Calculated properties

## TlFe2SnO6 (P1)
r²SCAN+U results
magnetic polarization J: 0.098 T
spin polarization at the Fermi level: 83 %

## Hf3CoAl3Ge2 (P-62m)
r2SCAN results
average Hf Bader charge: 1.38 e
average Co Bader charge: -3.55 e
average Al Bader charge: 1.37 e
average Ge Bader charge: -2.36 e

## CaTa2O3(PO4)2 (C2/c)
r2SCAN results
r2SCAN band gap without spin-orbit coupling: 3.92 eV

## Ca₂AmSbO₆ (Pc)
r2SCAN results
average volume per atom: 13.4 Å³ per atom

## ScCr₂HfS₆ (R3)
r2SCAN results
total DOS at the Fermi energy calculated with SOC: 0.34 per eV per atom
SOC-corrected cohesive energy: 4.93 eV per atom

## AgFeP₂O₇ (P2₁/c)
r²SCAN+U results
average Ag Bader charge: 0.76 e
average Fe Bader charge: 2.08 e
average P Bader charge: 3.88 e
average O Bader charge: -1.52 e

## NaNiScF₆ (P3̄1c)
r²SCAN+U shifted to the HSE06 gap results
ordinary refractive index at 589 nm: 1.49
nc(589 nm): 1.45

## Pd₇ZnSb₂As₂ (I4/mmm)
r2SCAN results
average Pd Bader charge: -0.25 e
average Zn Bader charge: 0.56 e
average Sb Bader charge: 0.42 e
average As Bader charge: 0.17 e

## Sr₃Zn₂In (Cmmm)
r2SCAN results
magnitude of CQ(In): 70.5 MHz
maximum indium nuclear quadrupole resonance (NQR) frequency: 11.7 MHz

## CaCl2·4H2O (P21/c)
r²SCAN + spin-orbit coupling results
valence-band spin-splitting energy: 0.00 meV
valence-band spin-splitting strength αv: 0.00 eV Å
CB spin splitting: 0.00 meV
spin-splitting strength α in the conduction band: 0.00 eV Å

## TlCuNpS₃ (Cmcm)
r2SCAN results
average atomic basin volume of thallium from Bader analysis: 30.1 Å³
average atomic basin volume of copper from Bader analysis: 13.0 Å³
average atomic basin volume of neptunium from Bader analysis: 18.8 Å³
average atomic basin volume of sulfur from Bader analysis: 27.2 Å³

## Ca₃V₂Si₃O₁₂ (P1̄)
r²SCAN+U results
stiffness coefficient c44: 80.4 GPa
stiffness coefficient c55: 86.8 GPa
stiffness coefficient c66: 81.1 GPa
stiffness coefficient c14: 1.5 GPa
stiffness coefficient c15: 1.3 GPa
stiffness coefficient c16: -2.9 GPa

## CsCu₂Sc₃Te₆ (C2/m)
r²SCAN+rVV10 results
Pugh ratio (K/G): 1.60
vl: 3.58 km/s
shear-wave speed cs: 2.09 km/s
Debye velocity: 2.32 km/s
Debye temperature: 225 K
minimum lattice thermal conductivity: 0.46 W/mK

## MnTeSe₄ (C2/m)
r²SCAN+rVV10 results
bulk modulus B: 34 GPa

## ZnSb4(NH3)6S7 (P-1)
r²SCAN+rVV10 results
formation energy from the elements: -0.40 eV per atom

## CaBiTiO₅ (P2₁/c)
HSE06 results
computed band-gap energy: 0.00 eV

## ScNi₂Ir (P4/mmm)
r2SCAN results
⟨μ_spin(Ni)⟩ including induced moments: 0.49 Bohr magnetons

## K₂Na(O₂)₂ (Ibam)
HSE06 results
maximum magnitude of the atomic-sphere moment μ(O): 0.20 Bohr magnetons

## ZnCrP₂O₇ (P1̄)
r²SCAN+U results
average Zn Bader charge: 1.45 e
average Cr Bader charge: 1.54 e
average P Bader charge: 3.89 e
average O Bader charge: -1.54 e

## SrAgMgF₆ (P4₂nm)
r2SCAN results
net magnetic moment μ: 0.00 μ_B/atom

## K₂SrCeO₄ (P2/m)
r2SCAN results
zz component of the Sr electric-field-gradient tensor in its principal axis system: 9.72 ×10²¹ V/m²
Sr-site field-gradient asymmetry parameter: 0.64
magnitude of CQ(Sr): 71.7 MHz
maximum strontium nuclear quadrupole resonance (NQR) frequency: 11.6 MHz
zz component of the Ce electric-field-gradient tensor in its principal axis system: 21.2 ×10²¹ V/m²
Ce-site field-gradient asymmetry parameter: 0.30

## SrAcGaS4 (P21/m)
r²SCAN+rVV10 results
m*_DOS (electrons): 0.62 m₀
effective DOS Nc (T = 300 K): 1.2e+19 per cm³
energy separation between the two lowest conduction bands: 1.03 eV
effective mass of a hole (m*h): 0.65 m₀
density of states effective mass of holes: 1.5 m₀
VB effective density of states at 300 K: 4.5e+19 per cm³

## MgCuAu4Zn2 (R-3m)
r2SCAN results
closest Cu–Au contact distance: 2.64 Å
closest Au–Zn contact distance: 2.69 Å
closest Mg–Au contact distance: 2.76 Å

## TiNb₃Ga₂ (Cmmm)
r2SCAN results
⟨ε2^inter⟩ (800–2500 nm): 48